Task: estimate the ωB97X-D3(BJ) result for gaseous CF2⁺ (doublet, cation of: difluorocarbene).
Answer: harmonic wavenumber (mode 1 of 3 in ascending order) 646 cm-1, harmonic wavenumber (mode 2 of 3 in ascending order) 1381 cm-1 and harmonic wavenumber (mode 3 of 3 in ascending order) 1698 cm-1

Q: What does PBE0-D3(BJ)/SMD//B3LYP-D4 with no outer waters and a literature proton hydration energy give for the ligand exchange reaction [PtCl₂(OH)₄]²⁻ + Cl⁻ + H⁺ → [PtCl₃(OH)₃]²⁻ + H₂O in water (remark: not checked against measurements, and ωB97M-V/SMD's mean absolute error on binding constants is 8.1 log units)?
A: The log10 of the equilibrium constant at 25 °C is 15.9.

Q: What does r2SCAN+rVV10 give for a C atom (in C2H5; bonded to 2 H and C, and to 3 W of the surface) of reacted GaEt3 (split into C4H10Ga (on W) and C2H5 (on W)) on clean W(110) (coverage 0.88 per nm²) (remark: other products may be lower)?
A: The bond length C-H is 1.14 Å, the bond length C-C is 1.52 Å, the shortest bond length C-W (to the surface) is 2.31 Å, the longest bond length C-W (to the surface) is 2.39 Å and the height above the adsorbate-free surface's top heavy atom is 1.7 Å.

Task: estimate the r2SCAN+rVV10//rev-vdW-DF2 result for the reaction Co(EtCp)2(g) → Co(s) + 19/2 C(s) + 9/2 CH4(g) (remark: this method missed its lab check, putting depositions too far uphill).
Answer: electronic reaction energy -5.29 eV, reaction free energy with each gas at 1 bar (200 °C) -7.42 eV, reaction free energy with each gas at 1 bar (300 °C) -7.81 eV and reaction free energy with each gas at 1 bar (400 °C) -8.19 eV

Q: What does LAK on r2SCAN geometries give for an O atom (bonded to 1 In and 2 Ga; to 1 In and 3 Ga without the defect; 2.16 Å from the defect) at an O vacancy holding two H (charge +2; as one H on metal and a hydroxyl; the missing O was bonded to 2 Ga and 1 Zn; nearest metals Ga at 2.0 Å, Zn at 2.1 Å, Ga at 2.5 Å, Ga at 3.1 Å and In at 3.4 Å) in amorphous InGaZnO₄ (remark: such values missed their lab check; a learned potential made the glass)?
A: The quadrupole coupling C_Q of ¹⁷O is -3.13 MHz.

Q: What does LDA give for rutile TiO₂ with 1 Ti replaced by La and 1 by V in a supercell of 8 formula units (lowest arrangement found, stress-free, space group P1, the ideal rutile cell's axes a ≤ b) (remark: not checked against measurements; the rutile cell is partly reconstructed; the cell is polar, so this may be a frozen ferroelectric's response; undoped rutile TiO2 comes out much too soft; includes local shifts around the defects)?
A: The ionic polarization from formal charges is 16.2 μC/cm².

Q: What does B2GP-PLYP-D3(BJ)//ωB97X-D3(BJ) give for the gas-phase dissociative electron attachment e⁻ + Bi(vinyl)3 → Bi(vinyl)2 + C2H3⁻ (remark: not checked against measurements)?
A: The thermochemical threshold energy at 0 K is 1.83 eV.

Task: estimate the r2SCAN with HSE06 band edges result for P_O in tetragonal perovskite barium titanate (on the 1b site with 2 Ti neighbours at a mean 2.05 Å) (remark: the perfect host is probably unstable at 0 K; this method missed its lab check on levels).
Answer: zero phonon line (hole capture at charge -1) 2.24 eV, relaxation energy (hole capture at charge -1) 0.77 eV, mean phonon energy (hole capture at charge -1) 62 meV, lower bound on the Huang Rhys factor (hole capture at charge -1) 12.3, classical barrier to nonradiative capture (hole capture at charge -1) 0.71 eV and emission width at 300 K (hole capture at charge -1) 0.56 eV

Q: What does rev-vdW-DF2 give for Cp-covered Al-terminated Al₃Ti(110) (1.87 nm² cell)?
A: The work function (0.5 per nm²) is 4.25 eV, the mean Bader charge per adsorbate (0.5 per nm²) is -0.75 e, the work function (1.1 per nm²) is 4.22 eV, the mean Bader charge per adsorbate (1.1 per nm²) is -0.75 e, the work function (1.6 per nm²) is 4.22 eV and the mean Bader charge per adsorbate (1.6 per nm²) is -0.76 e.

Task: estimate the rev-vdW-DF2 result for PF₂O* on Mo(110) (remark: this method missed its lab check).
Answer: formation energy (against H2O(g), PH3(g), HF(g) and H2(g)) -3.68 eV

Task: estimate the transition-state theory on optB88-vdW//r2SCAN+rVV10 (no better than guessing on published processes) result for the initial uptake of (benzene)(1,3-cyclohexadiene)ruthenium with no inhibitor on clean platinum (111) versus OH-terminated amorphous SiO₂ (4.1 OH/nm²) (precursor at 10 Pa) (remark: r2SCAN+rVV10 missed its lab check on sticking probabilities; first steps on ideal surfaces, not a film's selectivity; one patch of a glass that a learned potential made; the limits are for a further step that takes 1 s or no time; the slab has a lower form; this approach missed its lab check on selectivity; uptake on SiO2 may be too low).
Answer: lower limit of log10 of the uptake rate on Pt(111) over that on SiO2 (150 °C) 0.0, lower limit of log10 of the uptake rate on Pt(111) over that on SiO2 (250 °C) 0.6, lower limit of log10 of the uptake rate on Pt(111) over that on SiO2 (350 °C) 1.3, upper limit of log10 of the uptake rate on Pt(111) over that on SiO2 (150 °C) 1.1, upper limit of log10 of the uptake rate on Pt(111) over that on SiO2 (250 °C) 4.5 and upper limit of log10 of the uptake rate on Pt(111) over that on SiO2 (350 °C) 6.8

Task: estimate the HISS result for V_O in a-In-Ga-O (In:Ga = 1:2) (mean over sites, Fermi level at the conduction band minimum, against ½O2) (remark: a learned potential made the glass; not checked against measurements).
Answer: formation energy (charge +2) 4.87 eV

Task: estimate the r2SCAN+rVV10 result for the 180° domain wall on (21-30) in wurtzite AlN (an IDB* with a kink every 2½ cells, whose step moves those kinks, at -2% biaxial strain across the polar axis) (remark: this method missed its lab check).
Answer: expansion across the wall 3 pm

Task: estimate the PBE0-D3(BJ)//ωB97X-D3(BJ) result for the gas-phase reaction Al(CH₃)₃ + CH₃OH → Al(CH₃O)(CH₃)₂ + CH₄.
Answer: reaction enthalpy at 298 K -139.8 kJ/mol

As measured, Nb (Im-3m) has an electron–phonon coupling constant of 0.97 (by McMillan's formula, from Tc with mu* = 0.13).
Task: estimate the PBEsol result for bcc niobium (remark: not checked against measurements).
Answer: electron-phonon coupling constant λ 1.37, transport electron-phonon coupling constant λ_tr 1.25 and logarithmic average phonon energy ω_log 12.1 meV

Task: estimate the transition-state theory on r2SCAN+rVV10 result for the reaction O-H* + RuCpEt(CO)2 → O-RuEt(CO)2* + CpH (RuCpEt(CO)2 = dicarbonyl(cyclopentadienyl)(ethyl)ruthenium) on TiN(111) capped by 1 ML O in the next-layer N positions, with one in three O bearing H (0.93 nm² cell, gas at 10 Pa) (remark: this method missed its lab check on sticking probabilities; from a constrained structure, not a true saddle; with estimated vibrations).
Answer: Arrhenius activation energy of the reaction from the adsorbed state (250 °C) 1.62 eV, log10 of the prefactor of the reaction from the adsorbed state in s⁻¹ (250 °C) 11.7, log10 of the rate constant of the reaction from the adsorbed state in s⁻¹ (250 °C) -4.0 and log10 of the reaction probability per collision (250 °C) -14.1

Task: estimate the PBEsol on rescaled r2SCAN geometries result for a single O atom inserted into amorphous Ta₄N (in one cell, at the highest saddle of the easiest endless path, with nearby atoms Ta 2.02, Ta 2.05, Ta 2.08, Ta 2.09 Å away, without zero-point energy) (remark: not checked against measurements; a most stable site has a host atom moved to another place, and a lower one may have been missed; for H in metallic glasses such barriers are mostly above the measured ones; a learned potential made the glass).
Answer: activation energy of diffusion 1.61 eV

Task: estimate the a mean-field microkinetic model on r2SCAN+rVV10//rev-vdW-DF2 (worse than guessing on published processes) result for WSi₂ thermal ALD with alternating WCl₅ and SiH₃CH₃ pulses, WCl₅ first, on Si-terminated tetragonal WSi₂(112) (doses: 10 Pa for 2 s then 100 Pa for 10 s, with 5 s purges) (remark: this model missed its lab check; some by-products' volatility is assumed; saturation is unsure, as dense layers rebuild the surface; no growth of WSi2, with solid C favoured; that may be false, as this functional puts deposition too far uphill).
Answer: net Si growth per cycle (200 °C) 0.00 atoms/nm² and net W growth per cycle (200 °C) 0.00 atoms/nm²

Task: estimate the transition-state theory on r2SCAN+rVV10 result for the etch step (*Si)GeCl3 → *SiCl + GeCl2(g) (GeCl2 leaving) on Si(111):H (1 H per top Si) (1.15 nm² cell) (remark: this method missed its lab check on barriers).
Answer: log10 of the rate constant of crossing the barrier in s⁻¹ (25 °C) -6.7, log10 of the rate constant of crossing the barrier in s⁻¹ (250 °C) 1.8 and log10 of the rate constant of crossing the barrier in s⁻¹ (600 °C) 6.4

Task: estimate the HISS result for a regular O atom near the interface of amorphous HfO2 on amorphous InGaZn4O7 (0.1 Å into the amorphous InGaZn4O7 from interface 2, total charge +1, reaction: O-H → H on another O, sought towards the channel's middle) (remark: one path at one site in one model; not checked against measurements).
Answer: forward barrier 0.44 eV, reverse barrier 0.55 eV and reaction energy (final less initial state) -0.11 eV

Task: estimate the r2SCAN result for interstitial F in a stack of amorphous SiO2 between TiN(001) electrodes with 1.7 more O per nm² (2.0 Å from the electrode's outer plane at interface 1, 8.6×10¹³ per cm²) (remark: one site in one model; not checked against measurements).
Answer: formation energy at the electrode's Fermi level (against F2 molecules) -4.79 eV

Q: What does RPBE give for Sc_Al in theta-copper dialuminide (remark: not checked against measurements)?
A: The lowest principal value of the elastic dipole (positive if it expands the crystal) is 0.4 eV, the middle principal value of the elastic dipole (positive if it expands the crystal) is 4.0 eV and the highest principal value of the elastic dipole (positive if it expands the crystal) is 7.3 eV.

Task: estimate the HSE06-D3//r2SCAN+rVV10 result for AlMe3 adsorbed on β-Si3N4(0001) with 6.0 Cl and 6.0 NH per nm² (coverage 0.67 per nm², intact) (remark: not checked against measurements; at best metastable, as a reacted form is lower in r2SCAN+rVV10).
Answer: adsorption energy (against half a free Al2Me6 molecule) 0.07 eV

Task: estimate the ωB97M-V//ωB97X-D3(BJ) result for gaseous ZnHCl (name: chlorohydridozinc).
Answer: Cl 3p share of the orbital emptied by vertical ionization 97 % and root-mean-square radius of the orbital emptied by vertical ionization 1.2 Å